DFT results

Q: What does r2SCAN give for Pb(In) (site 1 of 2) in YSc2In3Se6 [C2/m] (1 in 9)?
A: The theoretical energy separation between the highest filled and lowest empty states is 0.078 eV.

Q: What does PBE0 give for neutral As(Ga) (site 1 of 4) in Ga3NAs2 [Pmm2] (24-atom cell) (remark: doubtful)?
A: The theoretical energy separation between the highest filled and lowest empty states is 0.192 eV.